Na$_{4}$Ba$_{3}$SrTi$_{4}$Ta$_{4}$O$_{24}$ (Cm, monoclinic) by r2SCAN+rVV10 -> V/N 12.3 A^3/atom
triclinic tungstic oxide by r2SCAN+U -> compression modulus 44 GPa; vs measured: WO3 (P21/c): bulk modulus 27 GPa